Simulation summary

When Cd3BeSe4 (P-43m) is calculated with r2SCAN+rVV10, the gap slope with pressure is 54.0 meV/GPa, the calculated gap slope with log volume is -3.22 eV, the calculated least direct gap slope with log volume is -3.22 eV and the hydrostatic bulk modulus is 59.6 GPa.